Calculated properties

- orthorhombic LaScO3 [Pnma], (001) surface, 8.5 Å film: DFT-PBE electron affinity 2.00 eV
- Ru2MoW3 [No. 38]: DFT (r2SCAN) (remark: doubtful: the average over energy may be far from the value at the Fermi level itself, and can even change the other way) density of states within about 0.4 eV of the Fermi level 0.777 states/eV per atom
- InGaSb2 [No. 156], neutral In antisite on the Ga site (In_Ga), 36 atoms per supercell: DFT (LDA) density of states within about 0.4 eV of the Fermi level 0.057 states/eV per atom
- W3MoSe6Te2 [Pmm2], I substituting for Te, 1 in 4: DFT-PBE (remark: doubtful: it includes the strain energy of another functional's geometry) substitution energy 1.28 eV
- Ru2GeSi [P21], (100) surface, 14.4 Å film: DFT-PBE surface energy 1.76 J/m²
- Ag2KSbTe4 [No. 121]: SevenNet-l3i5 (machine-learned potential) (remark: without LO-TO splitting) highest zone-center phonon 174 cm⁻¹
- 3R-MoSSe [No. 160], nanosheet, layer count 1: DFT-PBE (remark: doubtful) ionization energy 5.20 eV
- ZrHf [No. 187], (11-20) slab, 9.5 Å thick film: DFT-PBEsol (remark: doubtful) density of states within about 0.2 eV of the Fermi level 0.886 states/eV per atom
- Pt2GeSi [No. 26], (010) slab, 12.0 Å thick film: DFT-PBE (remark: doubtful) density of states within about 0.2 eV of the Fermi level 0.422 states/eV per atom
- MnP-type platinum monogermanide [No. 62], (100) slab, 11.6 Å thick film: DFT (r2SCAN) work function 4.90 eV
- SnMoS4 [P-6m2], neutral Mo vacancy, 24-atom cell: DFT (LDA) (remark: doubtful) net spin moment of the cell 0.000 μB
- B20 cobalt monosilicide, (001) slab, 4.4 Å thick film: DFT-PBE mean distance to the nearest neighbour 2.288 Å, distance between the film's outermost nuclei 2.842 Å, shortest distance between two atoms 2.275 Å
- PdAu [R-3m], under +0.75% of biaxial strain in the (0001) plane ({111} on the underlying cubic axes): DFT-PBEsol lattice constant a 2.839 Å, lattice constant c 13.62 Å
- SnSi2CGe2 [Imm2]: DFT (LDA) volume 18.3 Å³ per atom
- K4CdAs2 [R-3m]: PET-OMat-S (machine-learned potential) formation energy -0.43 eV per atom
- NbW2Mo [C2/m], neutral W vacancy, 32-atom cell, from the pure elements: rSCAN (remark: doubtful: it includes the strain energy of another functional's geometry) formation energy 4.27 eV
- antifluorite sodium sulfide, (110) slab, 7.0 Å thick film: GLLB-SC calculated smallest direct gap 5.930 eV
- ScSbSeTe2, neutral Se antisite on the Sb site (Se_Sb) in a sheet, pure-element reservoirs, 35-atom supercell: SevenNet-0 (machine-learned potential) formation energy 0.92 eV
- In2SSe2 [No. 8], nanosheet, layer count 1: PBE+D3(BJ) cleavage energy 0.32 J/m²
- GST124 [No. 166], (10-11) slab, 3.7 Å thick film: DFT-PBEsol work function 4.89 eV
- Sn2CuAu [No. 164]: DFT-PBEsol (remark: doubtful: it includes the strain energy of another functional's geometry) formation energy -0.12 eV per atom
- NiCoSi [No. 31]: DFT-PBE volume 10.8 Å³ per atom
- 2H-molybdenum disulfide, substitutional Fe impurity at the Mo site (Fe_Mo), sublattice concentration 1/8: MACE-MPA-0+D3(BJ) (machine-learned potential) substitution energy 2.36 eV
- tetragonal WSi2 [I4/mmm], neutral C interstitial, 27-atom cell: DFT (LDA) largest shift of a host atom 0.234 Å
- Hf2CSn MAX phase, substitutional In impurity at the Sn site (In_Sn), sublattice concentration 1/8: DFT (r2SCAN) substitution energy -0.07 eV
- Hf3S5Se [P3m1], neutral Se interstitial, 36-atom cell, from the pure elements: rev-vdW-DF2 (remark: doubtful: the cell, or its vacuum, may be too small for this result) formation energy 1.97 eV
- Cu2Co [No. 139], (100) slab, 6.1 Å thick film: DFT-PBEsol magnetic moment 0.55 μB per atom
- ZrHfN2 [No. 141]: PET-OMAD-S (machine-learned potential) elastic constant C44 107.1 GPa, Poisson's ratio (Hill average) 0.260, longitudinal speed of sound in a polycrystal 6.484 km/s, transverse speed of sound in a polycrystal 3.693 km/s, elastic Debye temperature 540.3 K
- Fe2BaS3 [No. 63], (110) slab, 6.6 Å thick film: DFT-PBEsol (remark: doubtful) mean distance to the nearest neighbour 2.299 Å, distance between the film's outermost nuclei 5.387 Å, shortest distance between two atoms 2.136 Å
- titanium monosilicide, film with its surfaces parallel to the (010) planes, thickness ~8 Å, Hf replacing the outermost Ti atoms: LDA+SOC work function 3.85 eV
- Hf3ZrS4Te4 [Cm]: DFT (LDA) calculated band gap 0.00 eV
- β-tin nitride, (0001) slab, 8.7 Å thick film: hybrid DFT (HSE06) calculated smallest direct gap 0.859 eV; vs experimental value: bulk Sn3N4 (γ, spinel, Fd-3m): band gap = 1.6 eV (direct, approximate)